DFT results

With HSE06, we obtain for La3CoAl3Si2 (P-62m) a lowest optical-branch frequency at the BZ center (negative for an imaginary mode) of 111.4 cm^-1.
Calculations on VMo₂WC₄ (Pmm2, No. 25) with SevenNet-l3i5 (machine-learned potential) yield a lowest optical-branch frequency at the BZ center (negative for an imaginary mode) of 120.9 cm^-1.
With PBEsol, we obtain for Ru₂MoHf₃ (P4/mmm, No. 123) a lowest optical-branch frequency at the BZ center (negative for an imaginary mode) of 75.79 cm^-1.
With SevenNet-l3i5 (machine-learned potential), we obtain for PtCo₂Ti (P4/mmm, No. 123) ((001) biaxial strain, ε = -1.5%) a lowest optical-branch frequency at the BZ center (negative for an imaginary mode) of -38.21 cm^-1.
With SevenNet-l3i5 (machine-learned potential), we obtain for PbMgLi₂Se₄ (I4̄, No. 82) a lowest optical-branch frequency at the BZ center (negative for an imaginary mode) of 61.27 cm^-1.
With r2SCAN, we obtain for In₂TlRbCl₄ (P2/m, No. 10) a lowest optical-branch frequency at the BZ center (negative for an imaginary mode) of -57.71 cm^-1, an average high-frequency dielectric constant of 3.828 and an isotropically averaged refractive index n(λ → ∞) of 1.956.
Calculations on tetragonal SrTiO3 (I4/mcm) (+1.2% shear strain between [110] and [001]) with HSE06 yield a lowest optical-branch frequency at the BZ center (negative for an imaginary mode) of -109.4 cm^-1.
With HSE12s, we obtain for D019 Fe3Sn (P63/mmc) (+2.4% biaxial strain in the (0001) plane) (remark: doubtful: the cells may be in different spin or electronic states, so their differences needn't come from the stated change) a lowest optical-branch frequency at the BZ center (negative for an imaginary mode) of 30.84 cm^-1.
With PBEsol, we obtain for CuLa₂Sr (P4mm, No. 99) a lowest optical-branch frequency at the BZ center (negative for an imaginary mode) of 53.67 cm^-1, a phonon contribution to the basal-plane electrical resistivity at 300 K of 83.19 micro-ohm cm, a c-axis ρ_e-ph at 300 K of 87.12 micro-ohm cm, an electron-phonon interaction constant lambda of 0.856 and an electron MFP at 300 K of 2.510 nm.
Calculations on CoNiTa₄ (I422, No. 97) (+1.5% [001] uniaxial strain, lateral dimensions fixed) with EAM (force field) yield a lowest optical-branch frequency at the BZ center (negative for an imaginary mode) of 69.70 cm^-1.
Calculations on Ir₆Hf₃InMg₂ (Immm, No. 71) with PBEsol yield a lowest optical-branch frequency at the BZ center (negative for an imaginary mode) of 87.78 cm^-1.
With r2SCAN, we obtain for In2GaSbAs2 (Imm2) a lowest optical-branch frequency at the BZ center (negative for an imaginary mode) of 55.47 cm^-1, a lattice thermal conductivity (κ_xx + κ_yy + κ_zz)/3 at 300 K of 15.83 W/(m·K) and a κ_l,avg (300 K, no isotope scattering) of 15.92 W/(m·K).
With SevenNet-l3i5+D3(BJ) (machine-learned potential), we obtain for Al4NP3 (P-4m2) a lowest optical-branch frequency at the BZ center (negative for an imaginary mode) of 110.8 cm^-1.
With HSE12, we obtain for tetragonal molybdenum digermanide (shear strain of +3% between the [001] and [100] directions) a lowest optical-branch frequency at the BZ center (negative for an imaginary mode) of 183.9 cm^-1.
With PBEsol, we obtain for TlKRb₂Br₄ (P2/m, No. 10) a lowest optical-branch frequency at the BZ center (negative for an imaginary mode) of 29.01 cm^-1, an average high-frequency dielectric constant of 3.073 and an isotropically averaged refractive index n(λ → ∞) of 1.753.
Calculations on ordered SnS₁.₇₅Se₀.₂₅ (R3m, No. 160) (under 3 GPa pressure) with PBEsol yield a lowest optical-branch frequency at the BZ center (negative for an imaginary mode) of 52.09 cm^-1, a lattice thermal conductivity (κ_xx + κ_yy + κ_zz)/3 at 300 K of 6.495 W/(m·K), a basal-plane (⊥ c) lattice thermal conductivity at T = 300 K of 6.292 W/(m·K), a c-axis lattice thermal conductivity at 300 K of 6.901 W/(m·K) and a κ_l,avg (300 K, no isotope scattering) of 6.613 W/(m·K).
With PET-MAD-S 1.6 (machine-learned potential), we obtain for W₂CSi (Pmm2, No. 25) a lowest optical-branch frequency at the BZ center (negative for an imaginary mode) of 127.6 cm^-1.
Calculations on trigonal silver fulminate (AgNCO) (R-3) with r²SCAN+D3(BJ)-ATM yield a lowest optical-branch frequency at the BZ center (negative for an imaginary mode) of 22.39 cm^-1, an average high-frequency dielectric constant of 3.587, an isotropically averaged refractive index n(λ → ∞) of 1.894 and a Δn (n_e − n_o) of 0.369.
Calculations on Bi₃Sb₂Se (P3̄m1, No. 164) with PET-MAD-S 1.6 (machine-learned potential) yield a lowest optical-branch frequency at the BZ center (negative for an imaginary mode) of -71.22 cm^-1.
Calculations on ordered In₀.₇₅Al₀.₂₅As₀.₇₅Sb₀.₂₅ (Pmm2, No. 25) (under 0.5 GPa pressure) with CHGNet 0.3.0 (machine-learned potential) yield a lowest optical-branch frequency at the BZ center (negative for an imaginary mode) of 22.43 cm^-1.
With SevenNet-0 (machine-learned potential), we obtain for GaIn₂Te₂Se (P3̄m1, No. 164) a lowest optical-branch frequency at the BZ center (negative for an imaginary mode) of -45.79 cm^-1.
Calculations on LaAsTe (P4/nmm, No. 129) with PBEsol yield a lowest optical-branch frequency at the BZ center (negative for an imaginary mode) of -102.3 cm^-1.
Calculations on Zr₂As (I4/mmm, No. 139) (+2% [001] uniaxial strain, lateral dimensions fixed) with HSE06 yield a lowest optical-branch frequency at the BZ center (negative for an imaginary mode) of 97.88 cm^-1.
Calculations on Sn₂Ni (R3̄m, No. 166) (using the AuSn₂ cell parameters) with PBEsol yield a lowest optical-branch frequency at the BZ center (negative for an imaginary mode) of 47.25 cm^-1.
With PBEsol, we obtain for Y₂O (P6₃mc, No. 186) a lowest optical-branch frequency at the BZ center (negative for an imaginary mode) of 33.27 cm^-1.
Calculations on AgCuB₂S₄ (I4̄, No. 82) ((100) biaxial strain, ε = +2.4%) with LDA yield a lowest optical-branch frequency at the BZ center (negative for an imaginary mode) of 68.91 cm^-1.
Calculations on vanadium(II) oxide (P4/nmm, No. 129) (shear strain of +2.25% between the [100] and [001] directions) with HSEsol yield a lowest optical-branch frequency at the BZ center (negative for an imaginary mode) of -142.2 cm^-1.
With PBEsol, we obtain for Ag2CO3 (P21/m) (+0.75% shear strain between [001] and [010]) a lowest optical-branch frequency at the BZ center (negative for an imaginary mode) of 17.22 cm^-1.
Calculations on InBiO4 (C2/c) with PBEsol yield a lowest optical-branch frequency at the BZ center (negative for an imaginary mode) of 86.13 cm^-1.
Calculations on Pt₃TeS₂Se₃ (Cm, No. 8) (-3% [010] uniaxial strain, lateral dimensions fixed) with rVV10 yield a lowest optical-branch frequency at the BZ center (negative for an imaginary mode) of 68.11 cm^-1.
With r2SCAN, we obtain for GaAl₃In₂As₄P₂ (Cm, No. 8) (under 4 GPa pressure) a lowest optical-branch frequency at the BZ center (negative for an imaginary mode) of 34.53 cm^-1.
With rVV10, we obtain for AlGaS₂Se (Cm, No. 8) ((100) biaxial strain, ε = -0.5%) a lowest optical-branch frequency at the BZ center (negative for an imaginary mode) of 87.61 cm^-1.